When Fe on Ga's site next to P on N's site in wurtzite GaN in P63mc (charge 0, spin 5/2, about C3v symmetry, nucleus: Ga with 4 N at 1.94 to 1.96 Å, 4.8 Å from the atom with the most spin) is calculated with PBEsol on HSE06 geometries, the ⁶⁹Ga quadrupole coupling constant is 3.92 MHz and the Voronoi spin population of the atom is 0.005 electrons.